First-principles data

At the HSE06 hybrid DFT level, K2Cd2STe2 (space group C2/m) shows a computed bandgap of 2.36 eV.
At the HSE06 hybrid DFT level, HfGe2 (space group Fddd) (on the lattice of TiGe2) shows a computed bandgap of 0.00 eV. In experiments on unstrained HfGe2 (Cmcm), the band gap is 0 eV (a metal, no gap).
According to r2SCAN meta-GGA, Zn4As2IBr (space group I-4) (-0.8% biaxial strain in the (100) plane) has a computed bandgap of 1.74 eV.
At the HSE06 hybrid DFT level, chalcopyrite silver aluminum ditelluride (+1.6% biaxial strain parallel to (110)) shows a computed bandgap of 1.98 eV. Measurements on unstrained AgAlTe2 (chalcopyrite, I-42d) find a band gap of 2.2 eV.
According to HSEsol, ordered Cu2ZnSnSe3.5S0.5 (space group P1) has a computed bandgap of 0.66 eV.
At the HSE06 hybrid DFT level, Al6P4AsSb (space group P3m1) shows a computed bandgap of 0.86 eV.
At the PBEsol+DMFT level, CuCoLaCa (space group Amm2) shows a computed bandgap of 0.00 eV.
According to HSE06+D3(BJ), AsNS2F6 (space group C2/m) (at 1.5 gigapascals) has a computed bandgap of 3.30 eV.